Simulation summary

- Ni6PtCoSi8 (#6): LDA DOS within ~0.4 eV of E_F 0.273 states/eV per atom